Compound, Space group, Theory, Result
Si2GeC3, No. 8, r²SCAN, mean distance from Si to its 4 nearest neighbours 1.894 Å; mean distance from Ge to its 4 nearest neighbours 1.963 Å
HfSiGe5C7, No. 8, r²SCAN, mean distance from Si to its 4 nearest neighbours 1.918 Å; mean distance from Ge to its 4 nearest neighbours 1.989 Å
SnZn3Si2O9, No. 5, HSE06, mean distance from Si to its 4 nearest neighbours 1.646 Å; mean distance from Sn to its 4 nearest neighbours 1.945 Å
Ge3Sn3Si2, No. 8, r²SCAN, mean distance from Si to its 4 nearest neighbours 2.479 Å; mean distance from Sn to its 4 nearest neighbours 2.632 Å
Mg8Si3GeO16, Pm, r²SCAN, mean distance from Si to its 4 nearest neighbours 1.642 Å; mean distance from Ge to its 4 nearest neighbours 1.758 Å
Zn2Cu4SiGeSe8, No. 38, PBEsol, mean distance from Si to its 4 nearest neighbours 2.327 Å
SiGeS2Se2, P21, HSE06+D3, mean distance from Si to its 4 nearest neighbours 2.201 Å; mean distance from Ge to its 4 nearest neighbours 2.292 Å
Sn8Ge4PbSi3, No. 6, PBEsol, mean distance from Si to its 4 nearest neighbours 2.580 Å; mean distance from Pb to its 4 nearest neighbours 2.766 Å